compound & symmetry & theory & result & experiment \\
\hline
As2 O8 Sr3 & #166 & r2SCAN+rVV10 & density 5.04 g/cm³; energy above competing phases -174 meV/atom; cohesive energy 5.26 eV/atom & - \\
wurtzite ZnO & #186 & r2SCANh & net magnetic moment 0.00 μB per atom & ZnO (P63mc): saturation moment per atom 0.0045 μB (298 K, defect-induced, 480 nm sputtered oxygen-tuned film; thicker films diamagnetic, SQUID magnetometry) \\
Be1 Hg1 Se2 & #122 & an optimally tuned hybrid (PBE-based) & tuned share of exact exchange at short range 30.0 %; spread of the Wannier function that it's tuned on 3.62 Å² & - \\
Ag1 Ba1 & #62 & r2SCAN+rVV10 & density 5.81 g/cm³; energy above competing phases -22 meV/atom; cohesive energy 2.94 eV/atom; states at Fermi level 0.63 per eV per atom & density 5.68 g/cm³ (FeB type, X-ray diffraction) \\